1. Al(CH3CH(CH2)CH3)3 adsorbed on Al/Sc-terminated Al3Sc(111) precovered with 2.0 acac per nm², 2.03 nm² cell, acac: acetylacetonate: RPBE//rev-vdW-DF2 (remark: the same calculation in rev-vdW-DF2 missed its lab check on clean surfaces; it binds differently on the clean surface) weakening of adsorption relative to the clean surface (positive if weaker) 1.74 eV
2. hydroxylated α-Al2O3(1-102), with 4.1 terminal OH and 4.1 bridging OH per nm², after adsorbing 3.3 HCl per nm², 1.22 nm² surface cell: r2SCAN+rVV10 (remark: the starting surface has a lower form) initial-state mean Bader charge of the surface oxygen atoms that go on to bond 1 added H -1.70 e, average Bader charge on surface O atoms with 1 added H, after surface modification -1.52 e, mean d(O–Al) of intact back bonds, pre-modification, surface O receiving 1 added H 1.853 Å, mean bond distance from surface O carrying 1 added H to its back-bonded Al neighbours, intact bonds, after modification 1.963 Å
3. TiO2 (α-PbO2 prototype, 16 f.u.) with 1 Mg-for-Ti and 2 Sb-for-Ti substitutions, relaxed to zero stress, lowest-energy configuration sampled, SG C2: r2SCAN+rVV10 (remark: not checked against measurements; the α-PbO2-type cell's phonons weren't tested) ⟨Ti–X⟩ bond length 1.942 Å, ECoN(Ti) 5.5, ⟨Mg–X⟩ bond length 2.054 Å, ECoN(Mg) 5.9, ⟨Sb–X⟩ bond length 1.977 Å, ECoN(Sb) 6
4. strontium and tantalum co-doped o-Hf0.5Zr0.5O2 (Pbcn), dopant contents 6.25% Sr and 12.5% Ta of cation sites, σ = 0, single SQS configuration, Hf13Zr13Ta4Sr2O64: r2SCAN+rVV10 volume per cation site 36.37 Å3
5. wurtzite AlN (P63mc), Si on Al's site next to Ti on Al's site, in its lowest form at each charge: HSE06 (remark: not checked against measurements) lowest principal elastic dipole moment at charge +1 and EF = Ev (positive sign: defect expands the lattice) -1.5 eV, second-largest principal value of the elastic dipole tensor Pij at q = +1 with the Fermi level at the valence band edge (positive sign for expansion) 1.5 eV, most positive principal value of the elastic dipole tensor for charge state +1, Fermi level pinned at the VBM (positive for an expansive defect) 4.3 eV
6. SiCl2OC(CH3)(CHC(CH3)(O)) adsorbed on Sc/Si-terminated ScSi(010) (axes c < a < b): r2SCAN+rVV10//rev-vdW-DF2 (remark: the same calculation in rev-vdW-DF2 missed its lab check) formation energy with respect to gaseous CH4, H2O, SiH4, HCl and H2 -0.11 eV
7. H adatom on Pd(111): PBEsol distance to the closest Pd atom at the energetically most favorable site 1.80 Å, had at the global-minimum site (zero at the clean surface's outermost atom) 0.83 Å, Bader charge at the preferred adsorption site -0.07 e, magnitude of the adatom's Hirshfeld magnetic moment (spin only) at the lowest-energy site 0.00 μB, energy in the hcp hollow less that in the fcc hollow 0.054 eV
8. low quartz (silica), S(O)–Sn(Si) pair, charge +1, spin 1/2, about C1 symmetry, nucleus: O with 2 Si at 1.61 to 1.62 Å, 2.99 Å from the atom with the most spin: HSE06 ¹⁷O HFC principal value Aii (lowest in magnitude) -3.03 MHz, ¹⁷O A-tensor eigenvalue of intermediate magnitude -3.06 MHz, oxygen-17 hyperfine interaction tensor eigenvalue farthest from zero -11.0 MHz, core-polarization contribution to the ¹⁷O isotropic hyperfine coupling constant 1.90 MHz
9. Rh(acac)(cod) adsorbed on Rh(211) precovered with 7.9 O per nm², 1.78 nm² cell, acac: acetylacetonate, cod: 1,5-cyclooctadiene: optB88-vdW//rev-vdW-DF2 (remark: the same calculation in rev-vdW-DF2 missed its lab check on clean surfaces; the surface itself rearranges) adsorption energy E_ads (negative = bound) -2.01 eV
10. (2×1) Si(100) with one chlorine atom chemisorbed on each atom of the surface dimers, etch step (*O)(*Si)(*SiCl)SiCl + Cl2(g) → (*O)(*SiCl)SiCl2 + *SiCl (Cl2 breaking the Si-Si back bond; O inserted in one of its back bonds), 1.18 nm² surface cell: rev-vdW-DF2//r2SCAN+rVV10 (remark: not checked against measurements) reaction energy ΔEr (product relative to isolated reactants) -2.34 eV
11. amorphous In-Ga-Zn oxide (In:Ga:Zn = 3:1:2), O atom (of a hydroxyl; neighbours In at 2.25 Å (which has 5 O), In at 2.27 Å (5 O), In at 2.51 Å (7 O); H at 0.979 Å; 0.98 Å from the defect) at interstitial H (charge +1; as a hydroxyl; nearest metals Zn at 2.5 Å, In at 2.5 Å, In at 2.8 Å, In at 2.9 Å and Ga at 2.9 Å): r2SCAN with a full core hole (remark: such values missed their lab check; a learned potential made the glass) O K-edge XAS onset shift vs. the same atom in the defect-free structure 1.97 eV, ΔE_centroid (O K-edge XAS, relative to the same atom without the defect) 0.66 eV
12. gas-phase ion-pair formation e⁻ + Cr(CO)4(PMe3) → Cr(CO)4⁻ + PMe3⁺ + e⁻: PBE0-D3(BJ)//ωB97X-D3(BJ) (remark: not checked against measurements) thermochemical reaction threshold ΔE(0 K) 7.80 eV
13. near-surface S diffusion into the Si-terminated (112) slab of tetragonal WSi2, S areal density 1.2 nm⁻², from the energetically preferred site in the top 2.15 Å to that 2.15–4.3 Å below the surface: rev-vdW-DF2 (remark: not checked against measurements; metastable, as a structure with a displaced host atom lies over 1 eV lower; a lower route may have been missed; the saddle leads to a state with a displaced host atom; not the effective barrier, as the route passes a lower minimum that would trap the atom) energy of the saddle point relative to the starting site, without zero-point energy 2.21 eV
14. hydroxyl-terminated wurtzite ZnO(0001) with bridging OH at a surface density of 5.6 nm⁻², surface Zn atom (bonded to 3 O, and to O of the adsorbate; 1.2 Å below the adsorbate-free surface's top heavy atom) beside the adsorbed product of the step O-H* + Ti(OiPr)4 → O-Ti(OiPr)3* + iPrOH, adsorbed at an areal density of 0.92/nm²: r2SCAN+rVV10 (remark: the slab has an unscreened polarization field; the product may have lower forms) shortest Zn–O bond 1.95 Å, longest Zn–O bond length 2.01 Å, zinc–oxygen bond distance to the adsorbate 1.98 Å
15. cubic yttrium oxide (Ia-3, cubic), Si(Y)–Va(Y) pair, charge -2, on the Y site with 6 O at 2.25 to 2.33 Å, atom: O with 1 Si at 1.64 Å and 2 Y at 2.43 to 2.46 Å, 1.6 Å from the defect: HSE06 ΔSCF on r2SCAN geometries (remark: such values missed their lab check) O 1s core-level binding energy shift from the defect-free crystal -0.01 eV
16. antimony telluride (R-3m, rhombohedral), tetradymite structure, shear system (0001)[1-100], all other stresses relaxed to zero: r2SCAN+rVV10 true shear stress at a shear strain of 1.4% 0.22 GPa, true shear stress at a shear strain of 3.5% 0.43 GPa, true shear stress at a shear strain of 4.4% 0.47 GPa, true shear stress at a shear strain of 5.2% 0.49 GPa, true shear stress at a shear strain of 6.1% 0.47 GPa, true shear stress at a shear strain of 7% 0.45 GPa
17. N on O's site near the interface of amorphous SiO2 on amorphous InGaZnO4, 0.3 Å into the amorphous SiO2 from interface 1, at a site bonded to 1 In + 1 Si + 1 Zn, Fermi level at the VBM of amorphous InGaZnO4, against N2 molecules and O2 molecules: HSE06 (remark: one site in one model; a nearby site is lower; a lower state of another sort isn't counted; includes a wider rearrangement of the stack; not converged with the cell's size; an unsure charge correction; its depth differs with its charge; not checked against measurements) formation energy (q = +4) -2.15 eV
18. additional Br atom in a-WSi2, in one cell, at the highest saddle of the easiest endless path, with nearby atoms Si 2.40, W 2.48, Si 2.50, Si 2.57, Si 2.72 Å away, without zero-point energy: PBEsol on rescaled r2SCAN geometries (remark: not checked against measurements; for H in metallic glasses such barriers are mostly above the measured ones; a learned potential made the glass) permeability activation energy EΦ per atom referenced to Br2(g) 4.93 eV
19. surface reaction SiH2Cl2* → SiH2Cl* + Cl* on silicon-terminated CoSi2(111) precovered with 0.7 iPr-dad/nm², 1.49 nm² cell, iPr-dad: 1,4-diisopropyl-1,4-diazabutadiene: RPBE//rev-vdW-DF2 transition-state energy relative to the separately adsorbed products 1.40 eV, apparent activation energy relative to the gas-phase reactant 0.98 eV
20. amorphous HfO2 with 6.7 OH per nm², surface O atom (bonded to H and Hf, and to Zn of the adsorbate; donating an H bond to O; 0.1 Å below the adsorbate-free surface's top heavy atom) beside the adsorbed product of the step O-H* + ZnEt2 → O-ZnEt* + C2H6, coverage 0.84 per nm²: PBEsol ΔSCF on r2SCAN+rVV10 geometries (remark: its lab check passed, but had no case like this; one small patch, and a learned potential made the glass; the product may have lower forms) binding energy Eb of the oxygen 1s level with respect to the vacuum level of the surface without adsorbates (calibrated to one measured line) 535.73 eV, oxygen 1s core-electron binding energy shift (ΔCEBE) from the same level in the substrate 1.22 eV
21. HZO (Cmmm, orthorhombic), point defect Ag(Zr): DD-RSH-CAM PL band width W(300 K) for electron capture by the -2 state 0.71 eV
22. Zr4Al3 (P6/mmm, hexagonal), one extra Zr atom, kick-out configuration on an Al site: RPBE + dilute-defect thermodynamics (remark: not checked against measurements) effective defect formation energy in the stoichiometric compound at low temperature 4.58 eV
23. shorted MFM stack of RuAl(110)/o-Hf0.5Zr0.5O2(001) (Pca21)/RuAl(110), 8 cation planes thick, ordered alloy, CsCl-type RuAl strained to fit the film, abrupt single-domain model, polarization counted from cubic fluorite, with 1/2 O added and 1/2 H added for each outermost cation at its top interface, polarized toward the top interface: r2SCAN+rVV10 (remark: not checked against measurements) polarization along the film normal for the mid-film structure at zero electric field, with respect to cubic fluorite 56.2 μC/cm2, displacement field D in the middle of the film 56.8 μC/cm2, out-of-plane strain ε33 at the film's midplane (reference: bulk at the same in-plane lattice) -0.1 %, bulk-averaged out-of-plane polar cation–anion offset Δz_bulk 0.29 Å
24. MoO2I2* + B* → MoO2I* + BI* on Mo(321) predosed to 16.2 B per nm², surface cell area 1.11 nm²: r2SCAN+rVV10//rev-vdW-DF2 (remark: the same calculation in rev-vdW-DF2 missed its lab check on clean surfaces' barriers; it may split as it lands; the search may have missed a lower arrangement of the layer) ΔE‡ from the separately adsorbed reactants 0.80 eV
25. amorphous Ga-Zn mixed oxide with a molar Ga-to-Zn ratio of 5:1, O atom (bonded to 2 Ga and 1 Zn; 3.67 Å from the defect) at interstitial H (charge +1; as a hydroxyl; nearest metals Ga at 2.4 Å, Ga at 2.4 Å, Ga at 2.5 Å, Ga at 2.9 Å and Zn at 3.1 Å): HSE06 on r2SCAN geometries (remark: such values missed their lab check; a learned potential made the glass) electric quadrupole coupling constant C_Q of the O-17 nucleus 6.38 MHz
26. the reaction Ni(CH2CHCH2)2* → Ni(CH2CHCH2)* + CH2CHCH2* on Ni/Si-terminated NiSi(111) precovered with 5.2 CH3 per nm², 1.16 nm² cell: optB88-vdW//rev-vdW-DF2 (remark: the same calculation in rev-vdW-DF2 missed its lab check on clean surfaces' barriers; the saddle has no imaginary mode on a rigid slab; the surface itself rearranges; the layer rearranges into a higher form than its reference, and a lower one may exist; getting through the layer probably has a higher barrier; the saddle is mainly another motion than the bond's breaking; it binds differently on the clean surface) transition-state energy relative to that on the clean surface, both referenced to the gas phase 2.58 eV
27. hydroxylated MgO(111), with 13.1 bridging OH per nm², Cl atom (no bond to the surface; accepting 3 H bonds from O; one of 2 alike) of reacted SiH2Cl2 (split into SiH2 (on O) and 2 × Cl (with no bond to the surface)), coverage 1.09 per nm²: r2SCAN on r2SCAN+rVV10 geometries (remark: other products may be lower) ground-state partial charge on Cl from Bader analysis -0.71 e, Bader charge of Cl with the core hole (hole charge included) 0.06 e, change in adsorbate Bader electron population from the ground state to the core-hole state (overestimates electron transfer) 0.20
28. amorphous InGaZnO4 with 6.9 OH per nm², band of the bend of OH bonded to Ga and In (the 3rd highest in wavenumber of 4 such; one mode per cell) at the reacting site before the step O-SiH2(NEt2)* + H2O → O-SiH2(OH)* + HNEt2 (earlier: SiH2(NEt2)2 binds at O-H and loses NEt2 as HNEt2), 1.2 nm² cell: PBEsol (remark: not checked against measurements; one small patch, and a learned potential made the glass; rough, from few k-points) IR band intensity per simulation cell (sum over both field directions parallel to the surface) 140 km/mol
29. SiO2/GaN(1-100) interface with a nearby nitrogen vacancy, 1.8 Å into the GaN from interface 2, site bonded to 4 Ga: HSE06 (remark: one site in one model; shallow levels aren't counted; the defect moves or rebonds away from this site; a charge may be bound only by the small cell) q(EF = E_VBM), GaN 3 e
30. AbC AbC-stacked parallel MgCl2-on-PtSe2 heterobilayer, sites labeled bottom to top, uppercase for anions and lowercase for cations, strained to the same lattice parameter: r2SCAN+rVV10 (remark: not checked against measurements) valence band edge vs. the vacuum level above the top surface (at 0.10 of the way along Γ→K) -5.705 eV, layer 1 character of the valence-band maximum (bottom layer = 1) 100 %, layer 2 character of the valence-band maximum (bottom layer = 1) 0.00 %, CBM with respect to the top-surface vacuum level (at 0.44 of the distance from Γ to M) -4.152 eV, share of the CBM partial charge density in layer 1 from the bottom 99 %, share of the CBM partial charge density in layer 2 from the bottom 1 %
31. AlH3I* on Al-terminated D0₂₃ (tI16) ZrAl3(110): rev-vdW-DF2 adsorbate net charge from Bader charge analysis -1.77 e, adsorption-induced work function shift Δφ for a surface area of 1.47 nm² per adsorbate 0.25 eV, ω_max of the adsorbate (harmonic) 1336 cm^-1
32. InP (F-43m) with Sc on 3.12% of the In sites (6.1×10²⁰ cm⁻³), periodic array of neutral dopants, at the undoped r2SCAN+rVV10 lattice, no spin-orbit coupling: r²SCAN (remark: the same calculation in HSE06 missed its lab check) calculated ΔEg on doping (host-like band edges) 0.133 eV